Calculated properties

formula, space group, system, method, remark, result
"HfBr4 adsorbed on 4H-SiC(0001), with one OH on each top Si atom", -, "coverage 1.02 per nm², intact", ωB97M-V//r2SCAN+rVV10, not checked against measurements; an idealized termination, ΔE_ads (negative means binding) -1.10 eV
clean GaN(10-10), -, "reaction Mg(C5H5)2(g) → MgC5H5* + C5H5* (dissociative adsorption; MgC5H5 goes to the N atom and C5H5 to the Ga atom) at two top atoms that surface each other across a trough (bare Ga and bare N), 1.32 nm² cell", ωB97M-V//r2SCAN+rVV10, r2SCAN+rVV10 missed its lab check on barriers; a higher saddle may lie on the way; a lower path may exist; crowded by its periodic images; the saddle covers only a later part of the step, activation energy relative to the initial point of the path 0.36 eV; transition state energy with respect to the isolated reactants -2.40 eV; reverse barrier 0.16 eV
dissociative electron attachment to gas-phase Si2F6 yielding SiF3SiF2⁻ + F, -, parent molecule: hexafluorodisilane, PBE0-D3(BJ)//ωB97X-D3(BJ), not checked against measurements, 0 K thermochemical threshold energy 4.10 eV
hydrogenated amorphous silicon carbonitride (SiCN:H) with 21% H (modelled as Si46N32C26H28), -, one CO2 molecule, transition-state theory on r2SCAN on r2SCAN+rVV10 geometries, "not checked against measurements; the glass is a bond-switching model; for the intact gas, which may also react with the glass; may be too low, as a cell with no path isn't counted; uncertain by an order of magnitude or more; a real film may be far more permeable; in some cells the gas reacts beyond the saddle", "decadic logarithm of the gas permeability coefficient in mol/(m s Pa), low-concentration limit, 25 °C, median of 2 model cells -43.9; decadic logarithm of the gas permeability coefficient in mol/(m s Pa), low-concentration limit, 200 °C, median of 2 model cells -33.5; decadic logarithm of the gas permeability coefficient in mol/(m s Pa), low-concentration limit, 400 °C, median of 2 model cells -28.2"
surface reaction PF(ads) → F(ads) + P(ads) on Si-terminated NiSi2(111), -, -, r2SCAN+rVV10//rev-vdW-DF2, the same calculation in rev-vdW-DF2 missed its lab check, reaction barrier measured from the adsorbed reactant 0.53 eV
hydroxylated w-ZnO(0001) with a bridging OH coverage of 5.6 nm⁻², -, "O atom (in C2H5O3Zn; bonded to H and O; accepting an H bond from O, donating an H bond to O) of the adsorbed product of the step O-ZnEt* + O3 → O-Zn(CH2CH2-OOOH)* (earlier: ZnEt2 binds at O-H and loses Et as C2H6), adsorbed at an areal density of 0.92/nm²", r2SCAN ΔSCF on r2SCAN+rVV10 geometries, "not checked against measurements; the slab has an unscreened polarization field; the product may have lower forms; less sure, as electrons probably drifted into a level that the hole pulls down", ΔE_B(O 1s) relative to O-bound O in O3 gas -5.84 eV; final-state part of ΔBE(O 1s) vs. O bonded to O in O3(g) -2.34 eV
gas-phase dissociative ionization e⁻ + Ge(CH2tBu)Cl3 → Ge(CH2tBu)Cl2 + Cl⁺ + 2 e⁻, -, -, B2GP-PLYP-D3(BJ)//ωB97X-D3(BJ), not checked against measurements, 0 K thermochemical threshold energy 16.83 eV
amorphous indium-gallium oxide (1:5 In:Ga), -, "Ga atom (bonded to 5 O; to 6 O without the defect; 3.89 Å from the defect) at an O vacancy (charge 0; the missing O was bonded to 2 In and 2 Ga; nearest metals In at 2.0 Å, In at 2.0 Å, Ga at 2.1 Å, Ga at 2.5 Å and Ga at 3.1 Å)", r²SCAN, not checked against measurements; a learned potential made the glass; with the core hole its sign may differ, "initial-state contribution to the Ga 1s binding energy shift from the average over Ga atoms in the defect-free film -0.16 eV; Ga 1s BE shift (initial state only, same atom, defective minus pristine) -0.09 eV"
SiCl2CH3* on Si-terminated t-MoSi2(112), -, -, rev-vdW-DF2, "this method missed its lab check; some starts fell apart, so it may be short-lived", "formation energy referenced to gas-phase CH4, SiH4, HCl and H2 -2.58 eV"
bare Mo(110), -, "RuO4 adsorbed, 1.12 nm² cell, gas at 10 Pa", transition-state theory on optB88-vdW//r2SCAN+rVV10, not checked against measurements, "log10 of the equilibrium fractional coverage of the molecular (non-dissociated) precursor state at 250 °C, ignoring its reactions 0.0"
amorphous InGaZnO4 of low density (5.53 g/cm³), -, "In atom (with a share of the trapped electrons; neighbours O at 2.07, 2.19 and 2.23 Å; nearest metal In at 2.93 Å; 2.23 Å from the defect) at an O vacancy holding one H (charge -1; as H on metal; the missing O was bonded to 3 In and 1 Ga; nearest metals Ga at 2.0 Å, In at 2.2 Å, In at 2.3 Å, In at 2.7 Å and In at 3.0 Å)", r2SCAN ΔSCF, "not checked against measurements; a learned potential made the glass; metals trap two of the electrons, and in HSE06 such forms are almost never as stable as charge +1; without the cell's charged background, about 0.2 eV higher per unit of positive charge", XPS chemical shift ΔE_b of the In 3d level relative to its mean in the defect-free film 0.00 eV
Rb2Hg7, P-3m1, cell and coordinates from the r²SCAN meta-GGA, r2SCAN + spin-orbit coupling, -, Fermi velocity averaged over the Fermi surface 6.86 ×10⁵ m/s
H at an interstitial site in amorphous Ga-Zn oxide (Ga:Zn = 5:1 at. ratio), -, realization no. 1 of the 174-atom cell, HSE06 (relaxed in HSE06), a learned potential made the glass; not checked against measurements; the RPA puts such levels lower in energy, "E_c − E(+1/-1) between the ground-state sites of the two charge states (q = -1: hydride only) -0.42 eV; defect level +1/-1 below E_C (positive = below the CBM), with each charge state at its minimum-energy site -0.34 eV"
amorphous In-Ga-Zn-O (In:Ga:Zn = 1:3:6), -, "Zn atom (neighbours O at 1.94, 1.98, 2.09, 2.18 and 2.27 Å; nearest metal Ga at 2.94 Å; 7.83 Å from the defect) at an O vacancy holding one H (charge 0; as H on metal; the missing O was bonded to 1 Ga and 3 Zn; nearest metals Ga at 1.8 Å, Zn at 1.9 Å, Zn at 2.2 Å, Zn at 2.7 Å and Zn at 3.3 Å)", LAK on r2SCAN geometries, not checked against measurements; a learned potential made the glass; the isotropic part lacks core polarization; this form is never the stable one in HSE06, isotropic ⁶⁷Zn hyperfine coupling constant 7.6 MHz; smallest-magnitude principal value of the ⁶⁷Zn hyperfine tensor 7.2 MHz; principal ⁶⁷Zn HFCC (middle in magnitude) 7.3 MHz; largest-magnitude principal component of the zinc-67 hyperfine interaction 8.2 MHz
a 5-layer stack of MoS2 in AbA BcB AbA BaB AcA stacking, -, "sites lettered from the bottom, anions in capitals", r2SCAN+rVV10, not checked against measurements, "⟨φ⟩_2 − ⟨φ⟩_1 (layer averages of the electrostatic potential at the atoms, numbered from the lowest layer) -46.0 mV; charge transfer (CT) in electrons from lower layer 1 to upper layer 2 1.70 ×10¹² cm⁻²; ⟨φ⟩_3 − ⟨φ⟩_2 (layer averages of the electrostatic potential at the atoms, numbered from the lowest layer) 54.5 mV; charge transfer (CT) in electrons from lower layer 2 to upper layer 3 -1.78 ×10¹² cm⁻²; ⟨φ⟩_4 − ⟨φ⟩_3 (layer averages of the electrostatic potential at the atoms, numbered from the lowest layer) -0.3 mV; charge transfer (CT) in electrons from lower layer 3 to upper layer 4 0.00 ×10¹² cm⁻²"
amorphous indium-gallium oxide (1:2 In:Ga), -, "Ga atom (bonded to 4 O; 3.70 Å from the defect) at an O vacancy holding one H (charge +1; as H on metal; the missing O was bonded to 1 In and 2 Ga; nearest metals Ga at 1.9 Å, Ga at 2.0 Å, In at 2.3 Å, In at 3.3 Å and Ga at 3.5 Å)", LAK on r2SCAN geometries, such values missed their lab check; a learned potential made the glass, ⁷¹Ga NMR quadrupolar coupling parameter C_Q -14.0 MHz
Pca2₁ HfO2 with Al on 12.5% and Nb on 12.5% of the cation sites, -, "at zero stress, single quasirandom Hf24Al4Nb4O64 supercell without domain walls, tensor axes: 1 long axis, 3 along P (P = 0 in fluorite)", LDA, not checked against measurements, elastic stiffness coefficient c11 (Voigt notation) 314 GPa; elastic stiffness coefficient c22 (Voigt notation) 379 GPa; elastic stiffness coefficient c33 (Voigt notation) 379 GPa; elastic stiffness coefficient c23 (Voigt notation) 126 GPa; elastic stiffness coefficient c13 (Voigt notation) 82 GPa; elastic stiffness coefficient c12 (Voigt notation) 116 GPa
first transition state in the aqueous cleavage of the Ta-O bond of TaO(OH)2-OTaO(OH)2 (a cluster model of Ta2O5) by two HF, -, "3 further explicit waters, etchant at 1 mol/L, its parts already together, a path on which the metal first binds the new group; at this point: Ta-F forms and H transfer", ωB97M-V/SMD//B3LYP-D4, -, WBI of the Ta–O bond to the leaving group 0.86; IAO-derived charge of the tantalum center 2.04 e; IAO-derived partial atomic charge on the O being displaced -0.79 e; bond order (Wiberg) of the nascent Ta–F bond 0.04
Pd5GaP, P4/mmm, r2SCAN structure, PBEsol + Boltzmann transport with a constant relaxation time, the same calculation in r2SCAN missed its lab check on Hall coefficients for a constant mean free path; the lattice has imaginary phonons at 295 K in one or more functionals; the mean Hall coefficient's sign depends on the scattering that is assumed, "normal Hall coefficient at 295 K (low field along a, negative for n-type conduction) 3.75 ×10⁻¹⁰ m³/C; ordinary Hall coefficient R_0 in the low-field limit (T = 295 K, H ∥ c, negative for electrons) 0.127 ×10⁻¹⁰ m³/C; ordinary Hall effect (OHE) coefficient averaged over orientations at 295 K (weak field, negative for electrons) 2.54 ×10⁻¹⁰ m³/C"
gas-phase reaction SeMe(NMe2) → SeMe + NMe2, -, -, ωB97M-V//PBE0-D3(BJ), not checked against measurements, "BDE at 298 K 196.4 kJ/mol; ΔG (298 K, 1 bar) 144 kJ/mol; ΔG (500 K, 1 bar) 108 kJ/mol; ΔG (700 K, 1 bar) 73 kJ/mol"
gaseous SiH(OH), -, name: hydrido(hydroxo)silicon, ωB97X-D3(BJ), -, center–ligand internuclear distance R(Si–H) 1.525 Å; d(Si–O) 1.659 Å; H–Si–O interatomic angle 95 deg
sinoite (Si2ON2), -, substitutional F on the N site (F_N), HSE06, -, "closest fluorine–silicon distance, charge state -2 1.92 Å; magnitude of the F displacement from its lattice site for defect charge -2 1.92 Å"
amorphous In-Ga-Zn oxide (In:Ga:Zn = 4:1:1), -, "O atom (bonded to 2 In and 1 Ga; 3.20 Å from the defect) at an O vacancy holding one H (charge -1; as H on metal; the missing O was bonded to 2 In and 1 Ga; nearest metals In at 1.7 Å, In at 1.8 Å, In at 2.1 Å, In at 3.0 Å and In at 3.6 Å)", LAK on r2SCAN geometries, "such values missed their lab check; a learned potential made the glass; it may ionize in a larger cell; metals trap two of the electrons, and in HSE06 such forms are almost never as stable as charge +1", C_Q (e²qQ/h) of ¹⁷O 4.24 MHz
"hydroxylated monoclinic HfO2(-111), with 2.3 terminal OH and 2.3 bridging OH per nm²", -, "C atom (in C3H9HfO3; bonded to 3 H and O; one of 3 alike) of the adsorbed product of the step O-H* + Hf(OMe)4 → O-Hf(OMe)3* + MeOH, coverage 0.76 per nm²", r2SCAN on r2SCAN+rVV10 geometries, the product may have lower forms, "ground-state QTAIM charge of C 0.58 e; Bader charge of C with the core hole (hole charge included) -0.52 e; number of electrons gained by the adsorbate on core-hole formation from Bader analysis, which overestimates the charge transfer 0.19; peak-to-peak variation of the initial-state carbon 1s shift among like atoms 0.27 eV"
gas-phase reaction Mo(OH)5 → Mo(OH)4 + OH, -, -, PBE0-D3(BJ), -, reactant Mo-O distance to the leaving group 1.904 Å; summed Wiberg-Mayer bond order to the departing ligand 0.89; relaxed force constant of the bond that breaks 337 N/m; total Bader charge of the departing ligand in the reactant complex -0.53 e; electronic dissociation energy with fragments kept at their geometries in the reactant 403 kJ/mol
amorphous gallium-zinc oxide (1:2 Ga:Zn), -, "Ga atom (with a share of the trapped electrons; neighbours O at 1.83, 1.90 and 1.91 Å; nearest metal Ga at 2.46 Å; 1.74 Å from the defect) at an O vacancy holding one H (charge -1; as H on metal; the missing O was bonded to 2 Ga and 1 Zn; nearest metals Ga at 1.6 Å, Ga at 1.7 Å, Zn at 2.1 Å, Zn at 2.6 Å and Zn at 3.5 Å)", HSE06 on r2SCAN geometries, "such values missed their lab check; a learned potential made the glass; metals trap two of the electrons, and in HSE06 such forms are almost never as stable as charge +1", ⁷¹Ga NMR quadrupolar coupling parameter C_Q -20.5 MHz; EFG asymmetry parameter η 0.33
transition state of the gas-phase abstraction Cu(acac)2 + H → Cu(CH3C(O)CHC(CH2)O)(acac) + H2, -, triplet path; acac: acetylacetonate, ωB97X-D3(BJ), -, abs(ν_imag) 1487 cm^-1; net Hirshfeld charge on the first reactant moiety 0.01 e; spin density summed over the first reactant's atoms 1.55
reaction Sc(CH3NC(CH3)NCH2)* → Sc* + CH3NC(CH3)NCH2* on Al/Sc-terminated Al3Sc(111) precovered with 12.1 N per nm², -, supercell area of 1.16 nm², r2SCAN+rVV10//rev-vdW-DF2, "the same calculation in rev-vdW-DF2 missed its lab check on clean surfaces' barriers; the surface itself rearranges; the layer rearranges into a lower form than its reference; the layer has a lower arrangement that the search missed; counts from the reactant's rearranged layer; the top may be too high, as its layer is in a higher form than the reactant's; may include a further rebuilding of the surface; only an estimate, as no saddle converged", reaction barrier measured from the adsorbed reactant 1.79 eV
CdS, P63mc, "I1 stacking fault on (0001), under 2% tensile biaxial strain in the plane", r²SCAN, not checked against measurements, planar fault energy 9.3 mJ/m²
"hydroxylated MgO(111), with 13.1 bridging OH per nm²", -, "etch step *Mg + *OH + HBr(g) → *Mg-Br + H2O(g) (HBr turning OH into H2O), cell area 0.91 nm²", r2SCAN+rVV10, -, length of the newly formed Mg–Br bond in the product 2.96 Å
amorphous gallium-zinc oxide (2:1 Ga:Zn), -, "O atom (bonded to 3 Zn at 1.81 to 1.91 Å), sample 2, generated by quenching, no defect introduced", HSE06 on r2SCAN geometries, such values missed their lab check; a learned potential made the glass, C_Q (e²qQ/h) of ¹⁷O 5.37 MHz
"NbCl5 adsorbed on Ir(111), with a quarter layer of O in fcc hollows (2×2)", -, "coverage 0.98 per nm², intact", r2SCAN+rVV10, "partly dissociated, with a bond stretched by over 18%; at best metastable, as a reacted form is lower in r2SCAN+rVV10; a bond of the surface opens", length of the shortest adsorbate-to-surface Cl-Ir bond 2.37 Å; length of the shortest adsorbate-to-surface Nb-O bond 1.80 Å; largest change in Nb-Cl bond length on adsorption 0.432 Å